First-principles data

DFT-HSE06 run on Tl2NbIO6 [R3m] (remark: doubtful: it includes the strain energy of another functional's geometry) finished: mixing energy relative to TlIO3 and TlNbO3 in the R3m structure = 89.19 meV/atom